Task: estimate the r2SCAN+SOC result for Si replacing Al (13-fold site) in monoclinic Al8CuRh2 (C2/m) (1 of 24 replaced).
Answer: substitution energy E_sub 0.37 eV

Task: estimate the GGA-PBEsol result for monoclinic Co2FeMnNi4 (C2/m).
Answer: length of lattice vector a 8.547 angstrom, lattice parameter b 4.924 angstrom and unit-cell edge length c 4.953 angstrom

Q: What does SOGGA11 give for Zr3S2Te3Se (P1)?
A: The DOS within ~0.4 eV of E_F is 0.172 states/eV per atom.

Q: What does GGA-PBEsol give for a tetragonal Ga3Hf4V(101) slab (I4/mcm) (thickness t = 11.6 Å)?
A: The surface formation energy is 2.08 J m⁻².

Q: What does vdW-DF2 give for an orthorhombic Mg4Sn3(001) slab (Immm) (thickness t = 11.3 Å)?
A: The DOS within ~0.2 eV of E_F is 0.412 states/eV per atom.

Task: estimate the LDA result for a tetragonal Au2BaSi(110) slab (I4_1/amd) (thickness t = 5.6 Å) (remark: doubtful: it includes the strain energy of another functional's geometry).
Answer: surface formation energy 0.82 J m⁻²

Task: estimate the r²SCAN result for a caesium silver iron chloride double perovskite(110) slab (thickness t = 7.1 Å) (remark: not the ground state).
Answer: surface formation energy 0.23 J m⁻²

Task: estimate the SevenNet-l3i5 (machine-learned potential) result for a neutral vacant Ga site in hexagonal C2GaTa3 (P6_3/mmc) (relative to the pure elements, supercell of 48 atoms).
Answer: E_form 2.17 eV